DFT results

We ran HSE06//r²SCAN+rVV10 on AlN(0001), with NH2 on three in four of the top Al atoms and NH3 on the rest, after adsorbing 8.0 HCl per nm² (1.00 nm² cell) (remark: the polar slab has an unscreened field) and found that its valence band maximum of the slab's upper half relative to vacuum is -6.90 eV.
We ran r²SCAN+rVV10 on Ge(111), each top Ge atom capped by one Cl, after adsorption of 1.6 Cl nm⁻² (1.25 nm² cell) (remark: a rebuilt layer, which a real surface needn't reach; this method missed its lab check on level shifts) and found that its valence band maximum of the slab's upper half relative to vacuum is -6.25 eV and its lowest empty level of the top half of the slab, measured from vacuum is -5.64 eV.
We ran HSE06//r²SCAN+rVV10 on H-passivated Si(110) (one H per top Si atom) in which 7.2 H/nm² have been swapped for I (1.25 nm² cell) (remark: a rebuilt layer, which a real surface needn't reach; r2SCAN+rVV10 missed its lab check on level shifts) and found that its valence band maximum of the slab's upper half relative to vacuum is -5.39 eV and its lowest empty level of the top half of the slab, measured from vacuum is -4.13 eV.
When the (11-20) face of 4H-SiC, initially bare, after adsorbing 0.9 HF per square nanometre (1.07 nm² cell) is calculated with r²SCAN+rVV10 (remark: this method missed its lab check on level shifts), the valence band maximum of the slab's upper half relative to vacuum is -5.67 eV and the lowest empty level of the top half of the slab, measured from vacuum is -4.64 eV.